DFT results

BaMgSbF in P4/nmm, No. 129 was studied in r2SCAN meta-GGA, where its ΔHf equals -2.2 eV atom⁻¹.
Within r2SCAN meta-GGA, indium vanadate in C2/c, No. 15 is found to have a ΔHf of -2.2 eV atom⁻¹.
Li₂Be₄In₅Al₅Si₈N₂₄ in P1, No. 1 was studied in HSE06 hybrid DFT, where its ΔHf equals -1.0 eV atom⁻¹.
TiInC in C2/m was studied in r2SCAN meta-GGA, where its ΔHf equals -0.3 eV atom⁻¹.
Within r2SCAN meta-GGA, K₄BN₂Cl in P321, No. 150 is found to have a ΔHf of -0.9 eV atom⁻¹.
Within DFT (PBEsol), HfCoPd2 in P4/mmm is found to have a ΔHf of -0.6 eV atom⁻¹.
Ni₂CoMoO₆ in P1̄, No. 2 was studied in r²SCAN+U, where its ΔHf equals -1.5 eV atom⁻¹.
B₂SeS₂ in I4̄2d, No. 122 was studied in r²SCAN+rVV10, where its ΔHf equals -0.4 eV atom⁻¹.
Within r²SCAN+rVV10, Ta₂Bi₂O in Cmmm, No. 65 is found to have a ΔHf of -0.6 eV atom⁻¹.
Within r2SCAN meta-GGA, AuAlWO6 in P21/m (no spin) is found to have a ΔHf of -1.9 eV atom⁻¹.
Al₃CO₂ in P3, No. 143 was studied in r²SCAN+rVV10, where its ΔHf equals -1.8 eV atom⁻¹.
Within r2SCAN meta-GGA, Ta₄Cr₅B₈ in I4/m, No. 87 (non-spin-polarized) is found to have a ΔHf of -0.5 eV atom⁻¹.
Within r2SCAN meta-GGA, Cr₃Ni₃Pd in Cmcm, No. 63 (non-spin-polarized) is found to have a ΔHf of 0.2 eV atom⁻¹.
Within r2SCAN meta-GGA, Sr₂YSnN₃ in Pnma, No. 62 is found to have a ΔHf of -1.0 eV atom⁻¹.
Within r2SCAN meta-GGA, Zr₆SnSi₂ in P2₁/m, No. 11 is found to have a ΔHf of -0.7 eV atom⁻¹.
AlNb4O10 in P42/mnm was studied in r2SCAN meta-GGA, where its ΔHf equals -2.9 eV atom⁻¹.
Ir₂PdGe in P2₁/m, No. 11 was studied in r2SCAN meta-GGA, where its ΔHf equals -0.2 eV atom⁻¹.
V7O13 in P-1 was studied in r2SCAN meta-GGA, where its ΔHf equals -2.7 eV atom⁻¹. As measured, it has a formation enthalpy of -4811.5 kJ/mol (298 K).
Within r2SCAN meta-GGA, Na₇VO₆ in Pna2₁, No. 33 is found to have a ΔHf of -1.9 eV atom⁻¹.
BaAu in Fm3̄m, No. 225 was studied in r2SCAN meta-GGA, where its ΔHf equals -0.8 eV atom⁻¹.
NaGaCr₂O₄ in R3m, No. 160 was studied in r²SCAN+U, where its ΔHf equals -2.1 eV atom⁻¹.
Within r2SCAN meta-GGA, ZnTi4N3 in P63/mmc is found to have a ΔHf of -1.5 eV atom⁻¹.
Within r2SCAN meta-GGA, V3W5Cu2 in Pbcm is found to have a ΔHf of 0.0 eV atom⁻¹.
Ru₂VO₅ in Pm, No. 6 was studied in r²SCAN+U, where its ΔHf equals -1.6 eV atom⁻¹.